First-principles data

According to r2SCAN, interstitial H near the interface of amorphous Al2O3 on ZnO(11-20) (1.9 Å into the amorphous Al2O3 from interface 1, bonded to 1 O at charge +1, bonded to 1 Al at charge -1) (remark: one site in one model; a metastable level in HSE06; the same calculation in HSE06 missed its lab check) has a defect transition level (0/-1) above EV of ZnO of 0.83 eV.